tetragonal Zr2CN [P4/mmm, tetragonal], +3% [001] uniaxial strain / LDA / average DOS within approximately ±0.2 eV of the Fermi level 0.254 states/eV per atom / average vF 7.956 10⁵ m/s / energy difference ΔE with respect to the unstrained lattice 16.09 meV/atom / tension-positive uniaxial stress 13.69 GPa
Pb2RuSnO6 [P4/mmm] / SCAN (remark: doubtful: a missing or small moment may come from starting with too little spin, or none) / average DOS within approximately ±0.2 eV of the Fermi level 0.488 states/eV per atom / maximum spin magnetic moment on a single atom 0.000 μB
fluorite-type LuH2 [Fm-3m] / WC / average DOS within approximately ±0.2 eV of the Fermi level 0.190 states/eV per atom / average vF 7.258 10⁵ m/s
hexagonal Cu2OSe [P-6m2, hexagonal] / PBEsol / ρ 6.032 g/cc / nearest-neighbor distance averaged over all atoms 2.017 angstrom / cell length a 3.756 angstrom / lattice constant c 15.02 angstrom / average distance from the O site to its first coordination shell 2.111 angstrom
rhombohedral Ba2LaTaO6 [R-3, rhombohedral] / GW (G0W0 from PBE) / calculated minimum direct band gap 5.233 eV
CsRbPdHgI6 [P4/nmm] / PBE / heat of formation -0.89 eV per atom
rhombohedral B2AsSb [R3m, rhombohedral] / PET-OMat-S (machine-learned potential) / atomic volume 16.2 Å³/atom
VOBr, freestanding sheet, +2% uniaxial strain along the shortest lattice vector / PBEsol / net spin moment 0.67 μ_B/atom
CaF2-type CoSi2, biaxially strained by -2.25% in the (111) plane, cell otherwise fixed / PBE / average DOS within approximately ±0.2 eV of the Fermi level 0.333 states/eV per atom / average vF 7.585 10⁵ m/s / energy difference ΔE with respect to the unstrained lattice 18.35 meV/atom / avg. in-plane stress (+ = tension) -10.51 GPa
hexagonal TaMoSe4 [P-6m2, hexagonal], -0.75% biaxial strain parallel to (0001) / PBE+D3(BJ) / atomic volume 20.3 Å³/atom
hexagonal WMoSe2Te2 [P-6m2, hexagonal] / LDA / B0 57 GPa
cubic VRuSi [F-43m, cubic] / PBEsol (remark: without LO-TO splitting) / highest phonon wavenumber at q = 0 (without LO–TO splitting) 291 cm^-1
HfZrSiGeTe8, freestanding sheet, +1% uniaxial strain along the shortest lattice vector / HSE06@PBE / conduction band minimum below the vacuum level 3.70 eV
tetragonal NaLiFe2P2 [P4mm, tetragonal], +1% biaxial strain parallel to (001) / revPBE / average DOS within approximately ±0.2 eV of the Fermi level 0.436 states/eV per atom
orthorhombic CdIn2Se4 [Aem2, orthorhombic] / revPBE (remark: doubtful: it includes the strain energy of another functional's geometry) / relative energy vs. I-4 ordering 11.45 meV/atom
anatase (TiO2), +1% biaxial strain parallel to (110) / RPBE / energy difference ΔE with respect to the unstrained lattice 1.483 meV/atom / avg. in-plane stress (+ = tension) 1.927 GPa